At the WC+SOC level, Ge [Pm-3m, cubic] (10 GPa) shows a near-Fermi-level density of states (DOS, window half-width ≈ 0.2 eV) of 0.440 states/eV per atom and a mean Fermi speed of 14.63 10⁵ m/s.
At the PBEsol level, TlSbPBr [R3m, rhombohedral] shows a near-Fermi-level density of states (DOS, window half-width ≈ 0.2 eV) of 0.131 states/eV per atom.
At the PBE level, LiCuSn2 [P-3m1] shows a near-Fermi-level density of states (DOS, window half-width ≈ 0.2 eV) of 0.346 states/eV per atom and a mean Fermi speed of 9.201 10⁵ m/s.
According to r2SCAN, Zr2CoCu [Pm, monoclinic] (ε = +1.5% along [001], all other strain components zero) has a near-Fermi-level density of states (DOS, window half-width ≈ 0.2 eV) of 0.785 states/eV per atom and a mean Fermi speed of 2.479 10⁵ m/s.
At the PBE level, PbMoS2Se2 [Cm, monoclinic] shows a near-Fermi-level density of states (DOS, window half-width ≈ 0.2 eV) of 0.425 states/eV per atom.
According to vdW-DF-cx, TiFeCoNi [Pmm2, orthorhombic] (with the lattice vectors of MnFeCoNi) has a near-Fermi-level density of states (DOS, window half-width ≈ 0.2 eV) of 1.040 states/eV per atom, a mean Fermi speed of 2.367 10⁵ m/s, a spin polarization near the Fermi level of 23.77 % and a maximum atom-resolved spin moment of 1.076 μB.
At the PW91 level, WMo [Cmme, orthorhombic] shows a near-Fermi-level density of states (DOS, window half-width ≈ 0.2 eV) of 0.561 states/eV per atom and a mean Fermi speed of 7.340 10⁵ m/s.
According to PBE, Mn [Im-3m, cubic] has a near-Fermi-level density of states (DOS, window half-width ≈ 0.2 eV) of 2.040 states/eV per atom, a mean Fermi speed of 2.632 10⁵ m/s, a spin polarization near the Fermi level of 52.37 % and a maximum atom-resolved spin moment of 0.808 μB. Experimentally, Mn (α (A12), I-43m) has an ordered moment of 0.5 μB (for Mn, 24g1 site).
At the PBEsol level, Pt3In3Ga2 [Pmm2, orthorhombic] shows a near-Fermi-level density of states (DOS, window half-width ≈ 0.2 eV) of 0.335 states/eV per atom.
According to LDA, Mg2SbTe2 [P63/mmc, hexagonal] (remark: doubtful) has a near-Fermi-level density of states (DOS, window half-width ≈ 0.2 eV) of 0.829 states/eV per atom.
According to rSCAN, TiSi [Cmmm, orthorhombic] (+1% uniaxial deformation along [100]) has a near-Fermi-level density of states (DOS, window half-width ≈ 0.2 eV) of 0.513 states/eV per atom.
At the PBE+rVV10L level, GaIn2 [I4/mmm, tetragonal] shows a near-Fermi-level density of states (DOS, window half-width ≈ 0.2 eV) of 0.411 states/eV per atom.
According to vdW-DF-cx, NbVC [P3m1, trigonal] (ε_biax = +4.5% in the (11-20) plane, all other strains zero) has a near-Fermi-level density of states (DOS, window half-width ≈ 0.2 eV) of 0.557 states/eV per atom, a total energy per atom referenced to zero strain of 76.34 meV/atom and a mean in-plane stress σ_∥ (positive = tensile) of 19.62 GPa.
At the LDA level, CuBaH3 [Pm-3m, cubic] (remark: doubtful) shows a near-Fermi-level density of states (DOS, window half-width ≈ 0.2 eV) of 0.067 states/eV per atom.
At the PBE level, Sr2HfRuO6 [P4/mmm, tetragonal] shows a near-Fermi-level density of states (DOS, window half-width ≈ 0.2 eV) of 0.481 states/eV per atom.
At the PBE level, AuGa3 [Pm-3n, cubic] (2.5 GPa) (remark: doubtful) shows a near-Fermi-level density of states (DOS, window half-width ≈ 0.2 eV) of 0.426 states/eV per atom.
At the LDA level, CoAg [P-6m2, hexagonal] (ε = -3.6% along [11-20], all other strain components zero) shows a near-Fermi-level density of states (DOS, window half-width ≈ 0.2 eV) of 1.292 states/eV per atom, a mean Fermi speed of 2.660 10⁵ m/s, a spin polarization near the Fermi level of -75.50 %, a maximum atom-resolved spin moment of 1.589 μB, a total energy per atom referenced to zero strain of 17.61 meV/atom and an applied uniaxial stress (σ > 0 for tension) of -12.61 GPa.
According to r²SCAN+D3(BJ), AuO4I [I-42m, tetragonal] has a near-Fermi-level density of states (DOS, window half-width ≈ 0.2 eV) of 0.156 states/eV per atom.
At the PBEsol level, MnTe [Fm-3m, cubic] (remark: not the ground state) shows a near-Fermi-level density of states (DOS, window half-width ≈ 0.2 eV) of 0.743 states/eV per atom, a mean Fermi speed of 5.332 10⁵ m/s, a spin polarization near the Fermi level of -37.48 % and a maximum atom-resolved spin moment of 3.789 μB. Measurements on MnTe (NiAs type, P63/mmc) find an ordered moment of 5 μB (for Mn).
According to PBEsol, NiCdGa4Bi4 [C222, orthorhombic] has a near-Fermi-level density of states (DOS, window half-width ≈ 0.2 eV) of 0.509 states/eV per atom.
At the r²SCAN+rVV10 level, PdNi [R-3m, rhombohedral] shows a near-Fermi-level density of states (DOS, window half-width ≈ 0.2 eV) of 0.651 states/eV per atom, a mean Fermi speed of 4.717 10⁵ m/s, a spin polarization near the Fermi level of -58.00 % and a maximum atom-resolved spin moment of 0.940 μB.
At the WC level, alpha′-Ag3In [Pm-3m] (remark: doubtful) shows a near-Fermi-level density of states (DOS, window half-width ≈ 0.2 eV) of 0.318 states/eV per atom.
At the PBE level, a 2D sheet of Nb2SnMoS8 shows a near-Fermi-level density of states (DOS, window half-width ≈ 0.2 eV) of 0.394 states/eV per atom.
At the LAK level, ZrNb3C2N2 [Pm, monoclinic] (with the lattice vectors of TaNb3C2N2) shows a near-Fermi-level density of states (DOS, window half-width ≈ 0.2 eV) of 0.488 states/eV per atom.